The recoil ejection of Si from the surface of Si(111) with one chemisorbed fluorine atom on every atop site (one trajectory following a 13.01 eV push of Si directly away from the surface along its normal, 4 Si-Si bonds holding it, 2.36 Å beneath the uppermost atom, 1.15 nm² cell at 0 K) was studied in r²SCAN molecular dynamics, where its local moment μ_Si (within atomic spheres, t = 54.51 fs) equals 0.30 μB, its local moment μ_Si (within atomic spheres, t = 66.34 fs) equals 0.40 μB, its local moment μ_Si (within atomic spheres, t = 84.5 fs) equals 0.45 μB and its local moment μ_Si (within atomic spheres, t = 110.65 fs) equals 0.51 μB.